Simulation summary

Formula & Space group & System & Theory & Calculated bandgap energy [eV] & measured \\
\hline
2H-SnS2 & P-3m1 & sheet, 3 layers & B3LYP & 2.65 & SnS2 (P-3m1): band gap 2.27 eV (monolayer) \\
HgCdSe2 & - & (11-20) film, about 9 Å thick & DFT-PBEsol & 1.02 & - \\